Task: estimate the HSE result for monoclinic niobium iridium silicide (Nb2IrSi2) (C2/m, no. 12).
Answer: density of states N(E) averaged over approximately EF ± 0.4 eV 0.335 states/eV per atom

Q: What does r²SCAN give for a sheet of monoclinic GeSeTe (P21/m, no. 11) (1 monolayer)?
A: The IP is 4.6 eV.

Q: What does HSEsol give for tetragonal Mo-Ru-Al compound MoRu3Al2 (P4/mmm, no. 123)?
A: The computed energy gap is 0.0 eV.

Task: estimate the MS0 result for a neutral vacancy on the Hf sublattice in hexagonal Hf2CSb (P63/mmc, no. 194) (32-atom simulation cell).
Answer: density of states N(E) averaged over approximately EF ± 0.4 eV 0.427 states/eV per atom

Q: What does LDA give for monoclinic Ge8Se2TeS5 (Cm, no. 8) (remark: doubtful: it includes the strain energy of another functional's geometry)?
A: The ΔE_mix vs. Pm Ge4SeTe3 and Pm Ge4SeS3 is 26.52 meV atom⁻¹.

Task: estimate the HSE result for trigonal rubidium sodium manganese hydride (Rb2NaMnH6) (P-3m1, no. 164).
Answer: V/N 18 Å3/atom

Q: What does MACE-MPA-0 (machine-learned potential) give for a (1 0 0)-oriented surface of tetragonal hafnium titanium carbide (Hf4TiC5) (I4/m, no. 87) (14.4 Å slab)?
A: The surface energy per unit area is 2.6 J/m2.

Q: What does EAM (force field) give for the (0 0 1) monoclinic Pd-Ag compound Pd2Ag5 surface (C2/c, no. 15) (7.3 Å slab)?
A: The surface energy per unit area is 1.3 J/m2.